Simulation summary

Crystal & Symmetry & System & Method & Remark & Result \\
\hline
β-NiC2O4 & - & (011) surface plane & r2SCAN+rVV10 & about 0.3 eV less on a face of like energy & semilocal EA 4.84 eV; depth of the valence band maximum below the vacuum level in semilocal DFT 7.73 eV \\
CsCuTe3 & C2/c, no. 15 & (100) surface plane & HSE06, as a correction to r2SCAN & - & ionization energy (HSE06) 4.52 eV; HSE06 electron affinity 3.53 eV \\